hydrogenated a-Si containing 10 atomic percent hydrogen (represented by H12Si108), reaction Si-Si + H2O → Si-OH + H-Si of one molecule with one Si-Si bond, at one 2.37 Å bond picked as typical, with the attacked Si bonded to 4 Si, and the leaving Si to 4 Si at angles of 90°, 96° and 116° to the bond
functional: transition-state theory on r2SCAN+rVV10
remark: not checked against measurements; a learned potential made the glass; some cells of the glass have a lower form; may be several orders of magnitude too high; the highest of 2 saddles; a higher saddle may lie on the way; no tunnelling or back reaction
common logarithm of the rate per bond in s⁻¹ at sorption equilibrium with 1 bar of gas at 25 °C: -40.3

MgO in Fm-3m, C on O's site, charge +2, spin 1, about C2v symmetry, nucleus: O with 6 Mg at 2.09 to 2.16 Å, 2.78 Å from the atom with the most spin, mean of 4 alike
functional: DD-PBE0 on HSE06 geometries
remark: this charge is never the stable one
¹⁷O isotropic hyperfine coupling constant: -2.83 MHz
anisotropic ¹⁷O hyperfine coupling constant b (A∥ = a + 2b): -2.28 MHz
local spin population from Voronoi analysis: 0.025 electrons

Ca5Au2 in C2/c, r2SCAN structure, axes b < c < a
functional: LAK
product of bulk resistivity and electron mean free path ρ0λ (constant λ, conductivity averaged over directions): 21.5 ×10⁻¹⁶ Ω m²

wurtzite GaN alloyed with La at 16.7% of the cation sites, (0001) film at -2% biaxial strain, one quasi-random Ga40La8N48 cell, lowest unconstrained path found for polarization reversal in 48 formula units
functional: HSE06 on r2SCAN+rVV10 geometries
theoretical electronic band gap (at the transition state): 2.43 eV

amorphous HfO2 with 6.7 OH per nm², reaction O-H* + Ru(EtCp)2 → O-Ru(EtCp)* + EtCpH (Ru(EtCp)2 = bis(ethylcyclopentadienyl)ruthenium), 1.19 nm² cell, gas at 10 Pa
functional: transition-state theory on optB88-vdW//r2SCAN+rVV10
remark: r2SCAN+rVV10 missed its lab check on sticking probabilities; one patch of a glass that a learned potential made
log10(k_rev/s⁻¹) at 250 °C: 6.2
log10 of the reactive sticking coefficient at 250 °C: -10.7

4-atom In nucleus on a Cu(100) substrate, lowest form found, unreacted with the surface
functional: r2SCAN+rVV10
remark: this method missed its lab check
island binding energy per atom with respect to well-separated adatoms (> 0 if bound): 0.04 eV
single-atom removal energy, referenced to an isolated adatom on the surface: 0.10 eV
Eb/n relative to isolated gas-phase atoms (positive = bound): 3.17 eV
dissociation energy into adsorbed 2-atom and 2-atom clusters: 0.10 eV

bare wurtzite ZnO(10-10) surface, Hf atom (in C4H12HfN2; bonded to 2 N, and to 3 O of the surface) of the adsorbed product of the step Hf(NMe2)3* → Hf(NMe2)2* + NMe2* (earlier: Hf(NMe2)4 dissociates at its bond to NMe2), coverage 0.75 per nm²
functional: PBEsol ΔSCF on r2SCAN+rVV10 geometries
remark: its lab check passed, but had no case like this; its calibration, in a metal, may not carry over; the product may have lower forms; less sure for a transition metal in a compound
Hf 4f7/2 core-electron binding energy (CEBE) from the adsorbate-free substrate's vacuum level on a scale anchored to one measured line: 21.21 eV

(101) face of low cristobalite (SiO2) bearing 4.9 F atoms per nm², etch step (*O)2SiF2 + CF2(g) → (*O)SiF2-CF2-*O (CF2 inserting into the Si-O back bond; once the site has reacted with 1 HF), 1.63 nm² cell
functional: r2SCAN+rVV10
remark: charges from the smooth valence density
Bader charge of the reacting Si atom at the transition state: 3.23 e
Bader charge of the reacting O atom at the transition state: -1.38 e
Bader charge of the reacting C atom at the transition state: 1.15 e

Sc–Xe pair (neutral atoms, isolated), lowest electronic state found
functional: scalar-relativistic r2SCAN
energy of the HOMO with the atoms 1.2 Å apart: -3.63 eV
energy of the HOMO with the atoms 1.3 Å apart: -3.40 eV
energy of the HOMO with the atoms 1.4 Å apart: -2.80 eV
energy of the HOMO with the atoms 1.5 Å apart: -2.83 eV
energy of the HOMO with the atoms 1.6 Å apart: -2.57 eV
energy of the HOMO with the atoms 1.8 Å apart: -2.48 eV

Mo6 on S-deficient monolayer MoS2 (freestanding, one S vacancy per 16 top S sites), lowest heaped or upright form
functional: r2SCAN+rVV10
remark: the program warned about an electronic state
shortest Mo-Mo distance in the cluster: 2.19 Å
nearest-neighbor distance to a surface S atom: 2.42 Å
net atomic charge summed over the cluster, Bader method: 1.85 e
Hirshfeld-partitioned net spin moment on the supported cluster: 1.2 Bohr magnetons
adhesion energy relative to the free cluster frozen in its supported geometry (positive = bound): 9.02 eV

TiN(100) (clean surface), MoO2Br2 adsorbed on a full inhibitor layer of acetylacetone (enol) (bound by Hacac → C5H7O2* + ½ H2; 3.4 per nm²), 1.78 nm² cell
functional: transition-state theory on optB88-vdW//r2SCAN+rVV10
remark: not checked against measurements; its electronic state is in doubt; the adsorbed precursor is ionized, so this holds only at about one per cell; with estimated vibrations
Arrhenius activation energy of molecular desorption at 400 °C: 0.97 eV
log10(k_des/s⁻¹) for molecular desorption at 250 °C: 7.6
log10(k_des/s⁻¹) for molecular desorption at 400 °C: 9.7
log10(k_des/s⁻¹) for molecular desorption at 550 °C: 11.0

the aqueous oxidation of the Ge-Si bond of GeH3-SiH3 (a cluster model of SiGe) by HO2⁻, 3 further explicit waters, etchant at 1 mol/L, multistep oxidation
functional: LC-ωPBE-D3(BJ)/SMD//B3LYP-D4
remark: this method missed its lab check
ΔG of the reactant complex vs. separated reactants (25 °C): 31.3 kJ/mol
free energy of the Si–O bond-forming transition state TS1 relative to the isolated reactants at 25 °C: 34.9 kJ/mol
G_rel (intermediate, scissile bond intact, 25 °C, zero at separated reactants): 27.7 kJ/mol
Gibbs energy of the second transition state relative to the separated reactants (Ge-O forms, Ge-Si breaks, O-O breaks and H transfer, 25 °C): 69.6 kJ/mol
product-complex free energy at 25 °C, referenced to the free reactants: -416.6 kJ/mol